Ag$_2$PdSn (space group No. 6), biaxially strained by -1.5% in the (100) plane; LAK; density of states within about 0.2 eV of the Fermi energy 0.323 states/eV per atom
GeSb2Te4 (space group I-4m2); DFT-LDA; V/N 30.5 Å^3/atom
Sn$_3$S$_2$Se (space group No. 12), uniaxial strain ε = -1% along [001]; HSE06@PBE; computed smallest direct gap 0.494 eV
BaCaHf$_2$O$_6$ (space group No. 121); GGA-PBE (remark: doubtful: it includes the strain energy of another functional's geometry); E$_f$ -3.26 eV per atom